DFT results

According to r2SCAN+rVV10, double perovskite Cs2BiCuCl6 has a calculated band gap of 1.1 eV. According to r2SCAN, CoRh18Zn10B8 (P4/mbm) has an energy of formation of -0.4 eV/atom.